Simulation summary

Compound & Case & Theory & Remark & Phonon-scattering resonance frequency f_res [THz] \\
\hline
4H-silicon carbide & Ge dopant on a C site, 4H, hexagonal C site, charge state +1, 1 unpaired electron & r²SCAN + T-matrix & not checked against measurements; the defect's scattering is probably a little low; a weak resonance can come from the cell's size; leaves out scattering by the defect's spin or reorientation; rough, as its electronic state depends on the k-points & 4.9 \\